ZnTe (F-43m), Na on Zn's site at the Te core of the 30° Shockley partial, Burgers vector 1/6⟨112⟩, line along ⟨110⟩, glide plane (111), lowest core structure found, one defect per 17.3 Å of line; dielectric-dependent r2SCAN hybrid on r2SCAN geometries (remark: the same calculation in r2SCAN missed its lab check in Si; the core shifts or is rebuilt, so it depends on the defects' spacing; includes the potential of a charged line, which depends on the cell); binding energy to the dislocation (positive if they attract, Fermi level at mid-gap, charge +1 at the core and -1 in the bulk) 0.15 eV
amorphous multicomponent oxide with In, Ga and Zn cations in a mole ratio of 2:3:1, In atom (neighbours O at 2.06, 2.14, 2.16, 2.18, 2.29 and 2.42 Å; nearest metal Ga at 3.08 Å; 3.84 Å from the defect) at an O vacancy holding one H (charge 0; as H on metal; the missing O was bonded to 2 In, 1 Ga and 1 Zn; nearest metals In at 2.0 Å, Zn at 2.2 Å, Ga at 2.4 Å, In at 2.9 Å and Ga at 3.5 Å); r2SCAN (remark: not checked against measurements; a learned potential made the glass; it may ionize in a larger cell; this method's Ga and In couplings were 30 to 70% too small in two measured radicals; the isotropic part lacks core polarization; this form is never the stable one in HSE06); isotropic ¹¹⁵In hyperfine coupling 54.1 MHz; principal ¹¹⁵In hyperfine value (smallest in size) 50.3 MHz; principal ¹¹⁵In hyperfine value (middle in size) 50.8 MHz; principal ¹¹⁵In hyperfine value (largest in size) 61.0 MHz
AlOs (Pm-3m), vacancy-mediated gold diffusion, Os-site species + V_Os pair, chemical-potential range cut off by elemental precipitation or spontaneous vacancies, stability against other compounds not imposed; r2SCAN (remark: this method missed its lab check; an upper bound; diffusion in real samples may be far faster); activation energy of diffusion with equilibrium vacancies (Os-rich) 4.34 eV; activation energy of diffusion with equilibrium vacancies (Al-rich) 3.45 eV
amorphous SiO$_2$ with 4.1 OH/nm², band of the O-H stretch of hydrogen-bonded OH bonded to Si (the higher in wavenumber of 2 such; one mode per cell) at the reacting site before the step O-H* + SiMe3(NC4H8) → O-SiMe2(NC4H8)* + CH4, lateral cell size 1.5 nm²; PBEsol (remark: such values missed their lab check in r2SCAN+rVV10; one small patch, and a learned potential made the glass); harmonic wavenumber 3332 cm-1
monoclinic HfO2 (P21/c), Tc on Hf's site, charge -2, spin 1/2, about C1 symmetry; HSE06; net spin on all the Hf atoms 0.00 electrons; net spin on all the O atoms 0.13 electrons; net spin on all the Tc atoms 0.88 electrons
amorphous multicomponent oxide with In, Ga and Zn cations in a mole ratio of 1:4:1, Ga atom (bonded to 4 O; 3.80 Å from the defect) at an O vacancy (charge +2; the missing O was bonded to 2 Ga and 1 Zn; nearest metals Ga at 1.6 Å, Ga at 2.4 Å, Zn at 2.7 Å, Ga at 3.0 Å and Ga at 3.5 Å); HSE06 on r2SCAN geometries (remark: such values missed their lab check; a learned potential made the glass; includes a lasting rearrangement of the glass; the sign means little, as η is near 1); quadrupole coupling C_Q of ⁷¹Ga -18.2 MHz
the gas-phase protolysis RuF5 + HCl → RuClF4 + HF; transition-state theory with Eckart tunneling on CCSD(T)//ωB97X-D3(BJ) (remark: the same calculation in ωB97M-V missed its lab check on rates; in ωB97M-V at 300 °C it's limited by collisions, so only an upper bound; overstated, as the saddle lies below the reactants; its basis overbinds saddles with such heavy atoms, so the barrier is probably too low); log10 of the rate constant in cm³ molecule⁻¹ s⁻¹ (100 °C, high-pressure limit) -9.4; log10 of the rate constant in cm³ molecule⁻¹ s⁻¹ (200 °C, high-pressure limit) -9.4; log10 of the rate constant in cm³ molecule⁻¹ s⁻¹ (300 °C, high-pressure limit) -9.4; log10 of the rate constant in cm³ molecule⁻¹ s⁻¹ (400 °C, high-pressure limit) -9.6
Mo(110) with no preadsorbed species, band of the antisymmetric C-H stretch of CH3 bonded to three Mo (one mode per cell) at the reacting site after the step Pt(MeCp)Me3 → Pt(MeCp)Me2* + Me*, lateral cell size 1.1 nm²; r2SCAN+rVV10 (remark: not checked against measurements; other bonds also changed, which the equation doesn't show; the product may have lower forms); infrared intensity (per cell, field normal to the surface) 0.0 km/mol
bare (111)-oriented silver surface, ordered monolayer of the alkyne C8H6 (R-C≡CH → RCC* + ½ H2, R = phenyl), Γ = 3.47 molecules nm⁻², 1/cell; optB88-vdW on rev-vdW-DF2 geometries (remark: not checked against measurements; noisy by about 0.05 eV); work function of the uncoated surface 4.77 eV
near-interface oxygen vacancy in a-Al$_2$O$_3$/a-InGaZn$_4$O$_7$, 0.7 Å into the amorphous Al2O3 from interface 1, total charge +2, reaction: H in the O vacancy + H on a nearby anion → the vacancy + H2; HISS (remark: one path at one site in one model; the H2 is bound to the site; the top is that of the reactants' approach, before the bond breaks; the reactants have a lower arrangement; not checked against measurements); forward barrier 0.02 eV
bare Al(111), ordered monolayer of the alkyne C20H38 (R-C≡CH → RCC* + ½ H2, R = octadecyl); r2SCAN+rVV10 on rev-vdW-DF2 geometries (remark: not checked against measurements; a thicker slab binds a little more weakly; a small difference, which magnifies errors); reaction energy per added molecule (on going from 3.63 to 4.15 per nm², negative if favourable) -2.0 eV; reaction energy per added molecule (on going from 4.15 to 4.84 per nm², negative if favourable) -1.5 eV
amorphous In-Ga mixed oxide with a molar In-to-Ga ratio of 2:1, O atom (bonded to 3 In and 1 Ga; 3.24 Å from the defect) at an O vacancy (charge 0; the missing O was bonded to 2 In and 1 Ga; nearest metals Ga at 1.6 Å, In at 2.0 Å, In at 2.6 Å, In at 3.1 Å and In at 3.4 Å); LAK on r2SCAN geometries (remark: such values missed their lab check; a learned potential made the glass); quadrupole coupling C_Q of ¹⁷O 1.56 MHz
amorphous Ru$_{46}$W$_{28}$N$_{26}$ with one added Zr atom, initially placed in the largest voids and relaxed, averaged over sites; r2SCAN (remark: a learned potential made the glass); Bader charge of Zr (at the easiest hop's saddle) 1.97 e; Bader volume of Zr (at the easiest hop's saddle) 12.2 Å³; magnetic moment of Zr (at the easiest hop's saddle) 0 μB; distance from Zr to its nearest atom (at the easiest hop's saddle) 2.11 Å
gaseous GeS, name: germanium monosulfide; G0W0@ωB97X-D3(BJ)//ωB97X-D3(BJ); binding energy of occupied level 1 (counted from the highest, with levels of like energy grouped) 10.2 eV; binding energy of occupied level 2 (counted from the highest, with levels of like energy grouped) 15.2 eV
pristine GaN (10-10) facet, C atom (in CH3; bonded to 3 H, and to Ga of the surface; one of 2 alike) of reacted GaMe3 (split into CH3Ga (on Ga and N) and 2 × CH3 (on Ga)), adsorption density 1.01 nm⁻²; PBEsol ΔSCF on r2SCAN+rVV10 geometries (remark: not checked against measurements; other products may be lower); core-level C 1s binding-energy shift (relative to C bonded to 3 H and Ga in gaseous GaMe3) -1.17 eV
MgO (Fm-3m), Zn on Mg's site, charge +1, spin 1/2, about D2h symmetry, nucleus: Mg with 6 O at 2.07 to 2.13 Å, 2.13 Å from the atom with the most spin, mean of 4 alike; HSE06 (remark: the isotropic part lacks core polarization); isotropic ²⁵Mg hyperfine coupling a 1.10 MHz; axial ²⁵Mg hyperfine coupling b (A∥ = a + 2b) 0.07 MHz
bare monoclinic ZrO2(-111), ordered monolayer of the thiol C7H8S (R-SH → RS* + H*, R = benzyl, H* on a surface anion); r2SCAN+rVV10 on rev-vdW-DF2 geometries (remark: this kind of calculation missed its lab check; at one density or more, protons moved, so the layer isn't quite the equation's product); packing density with the lowest energy per molecule (out of 2.25 and 4.51) 2.25 molecules/nm²
surface reaction CH$_3$CH$_2$OH_ads → CH$_2$CH$_2$OH_ads + H_ads on Ru(0001) with 2.0 × 10¹⁴ cm⁻² of preadsorbed CH$_2$CHCHCH$_2$, simulation cell of 1.02 nm² in the surface plane; harmonic transition-state theory on RPBE//rev-vdW-DF2 (remark: any barrier to entering the layer is left out); log10 of the reaction probability per collision from the gas (300 °C, if the layer doesn't block it) -15.1
wurtzite InN (P63mc), Hf on In's site, charge +1, no free-carrier scattering, 1e20 defects/cm³, averaged over directions; PBEsol (partly with r2SCAN force constants) + T-matrix and Boltzmann transport (remark: the same calculation in r2SCAN missed its lab check on dopants that give free carriers; the defect's scattering is probably a little low; the host's gap nearly or wholly closes in this functional); lattice thermal conductivity at 300 K (free paths limited by boundaries to 20 nm) 11.3 W/(m K); lattice thermal conductivity at 300 K (free paths limited by boundaries to 100 nm) 29.7 W/(m K); lattice thermal conductivity at 300 K (free paths limited by boundaries to 1000 nm) 61.3 W/(m K)
amorphous Ga-Zn mixed oxide with a molar Ga-to-Zn ratio of 1:2, O atom (bonded to 2 Ga and 2 Zn; 2.68 Å from the defect) at interstitial H (charge +1; as a hydroxyl; nearest metals Zn at 2.4 Å, Ga at 2.4 Å, Zn at 2.5 Å, Zn at 2.7 Å and Ga at 2.9 Å); LAK on r2SCAN geometries (remark: such values missed their lab check; a learned potential made the glass); quadrupole coupling C_Q of ¹⁷O 2.51 MHz
orthorhombic S$_3$Sb$_2$, nitrogen interstitial; HSE06 (remark: a lower state may be missing; this method missed its lab check); transition level above valence band (+3/-1) 0.56 eV; transition level below conduction band (+3/-1) 1.28 eV; transition level above valence band (-1/-3) 1.33 eV; transition level below conduction band (-1/-3) 0.50 eV
amorphous Ga-Zn mixed oxide with a molar Ga-to-Zn ratio of 5:1, O atom (bonded to 2 Ga and 1 Zn; 3.48 Å from the defect) at interstitial H (charge -1; as a hydroxyl; nearest metals Ga at 2.5 Å, Ga at 2.8 Å, Ga at 2.8 Å, Ga at 2.8 Å and Zn at 3.2 Å); r2SCAN (remark: such values missed their lab check; a learned potential made the glass; metals trap two of the electrons); quadrupole coupling C_Q of ¹⁷O 5.02 MHz; field-gradient asymmetry η 0.51
amorphous multicomponent oxide with In, Ga and Zn cations in a mole ratio of 5:1:6, O atom (neighbours Zn at 1.94 Å (which has 3 O), Zn at 1.98 Å (4 O), Zn at 1.98 Å (4 O), In at 2.16 Å (5 O); 3.17 Å from the defect) at an O vacancy (charge +2; the missing O was bonded to 1 In and 2 Zn; nearest metals In at 2.2 Å, Zn at 2.7 Å, Zn at 2.8 Å, Zn at 2.8 Å and Zn at 3.0 Å), smeared by 1 eV, energy axis anchored to the peak position measured for ZnO; r2SCAN with half a core hole (remark: such values missed their lab check; a learned potential made the glass; includes a lasting rearrangement of the glass); onset of the O K-edge absorption (where the cross-section reaches 0.25 Mb) 532.01 eV; centroid of the O K-edge absorption (over 528 to 548 eV) 538.69 eV; peak energy of the O K-edge absorption (1st of 2 peaks) 535.2 eV; peak energy of the O K-edge absorption (2nd of 2 peaks) 536.8 eV
V3Si (Pm-3n), randomly placed V vacancies, 6.2 per 100 lattice sites, or 8% of the V sites, begun with parallel moments; PBEsol; typical distance from Si to the nearest Si 3.92 Å; typical distance from Si to the nearest V 2.53 Å; typical distance from V to the nearest V 2.31 Å
gas-phase ligand exchange Ir(acac)(CO)$_2$ + AlH(CH$_3$)$_2$ → IrH(CO)$_2$ + Al(acac)(CH$_3$)$_2$, acac: acetylacetonate; transition-state theory with Eckart tunneling on r2SCAN-D4//ωB97X-D3(BJ) (remark: not checked against measurements; a lower saddle may exist; overstated, as the saddle lies below the reactants); log10 of the rate constant in cm³ molecule⁻¹ s⁻¹ (100 °C, high-pressure limit) -9.5; log10 of the rate constant in cm³ molecule⁻¹ s⁻¹ (200 °C, high-pressure limit) -9.9; log10 of the rate constant in cm³ molecule⁻¹ s⁻¹ (300 °C, high-pressure limit) -10.7; log10 of the rate constant in cm³ molecule⁻¹ s⁻¹ (400 °C, high-pressure limit) -11.4
surface reaction SiHCl$_3$_ad → SiCl$_3$_ad + H_ad on Si-terminated MoSi$_2$(112) (tetragonal phase) in the presence of 16.9 coadsorbed F per nm², simulation cell of 1.24 nm² in the surface plane; r2SCAN+rVV10//rev-vdW-DF2 (remark: the same calculation in rev-vdW-DF2 missed its lab check on clean surfaces' barriers; the layer has a lower arrangement that the search missed; the surface itself rearranges; the layer rearranges into a higher form than its reference, and a lower one may exist; may include a further rebuilding of the surface; further bonds break past the saddle); energy of the transition state relative to the gas-phase reactant 3.29 eV; energy of the transition state less that on the clean surface, both relative to the gas 3.11 eV
SiHCl$_3$ + HBr → SiBrCl$_3$ + H$_2$ (gas-phase protonolysis); transition-state theory with Eckart tunneling on CCSD(T)//ωB97X-D3(BJ) (remark: the same calculation in ωB97M-V missed its lab check on rates; its basis overbinds saddles with such heavy atoms, so the barrier is probably too low); log10 of the rate constant in cm³ molecule⁻¹ s⁻¹ (100 °C, high-pressure limit) -39.2; log10 of the rate constant in cm³ molecule⁻¹ s⁻¹ (200 °C, high-pressure limit) -33.7; log10 of the rate constant in cm³ molecule⁻¹ s⁻¹ (300 °C, high-pressure limit) -30.1; log10 of the rate constant in cm³ molecule⁻¹ s⁻¹ (400 °C, high-pressure limit) -27.5
O_i near the HfO$_2$/GaN(0001) interface, 4.4 Å into a-HfO$_2$ from interface 2, N-face GaN(000-1)/a-HfO$_2$, bonded to 3 Hf + 1 O for q = 0, to 4 Hf for q = -2; HISS (remark: one site in one model; a metastable level in HSE06; not converged with the cell's size; the same calculation in HSE06 missed its lab check); transition level above valence band of GaN (-1/-2) 0.95 eV
Sn(OH)Cl + H$_2$O → Sn(OH)$_2$ + HCl (gas-phase protonolysis); collision-limit rate theory on PBE0-D3(BJ)//ωB97X-D3(BJ) (remark: the same calculation in ωB97M-V missed its lab check on rates; no saddle was found, and the real rate may be far lower); log10 of an upper bound on the rate constant in cm³ molecule⁻¹ s⁻¹ (100 °C, high-pressure limit) -19.6; log10 of an upper bound on the rate constant in cm³ molecule⁻¹ s⁻¹ (200 °C, high-pressure limit) -17.5; log10 of an upper bound on the rate constant in cm³ molecule⁻¹ s⁻¹ (300 °C, high-pressure limit) -16.1; log10 of an upper bound on the rate constant in cm³ molecule⁻¹ s⁻¹ (400 °C, high-pressure limit) -15.1
rearranged form of bare β-Si3N4(0001), after adsorbing 4.0 H per nm², reaction H(g) → H(surface), 1.50 nm² cell; r2SCAN+rVV10 (remark: not checked against measurements; its edge-sharing tetrahedra may be unusually reactive); mean reaction energy (from zero up to this coverage) -3.76 eV
H$_2$ adsorbed on the Al/Co-terminated (110) surface of CoAl precovered with Al at 14.3 nm⁻², simulation cell of 0.91 nm² in the surface plane; optB88-vdW//rev-vdW-DF2 (remark: the same calculation in rev-vdW-DF2 missed its lab check on clean surfaces; an adsorbed state may be short-lived); adsorption energy (negative if bound) -0.07 eV
3C-CSi, gallium-on-silicon substitution, 3C, charge state 0, S = 1/2, approx. C_3v symmetry; HSE06; net spin on all the C atoms 0.93 electrons; net spin on all the Ga atoms 0.04 electrons; net spin on all the Si atoms 0.04 electrons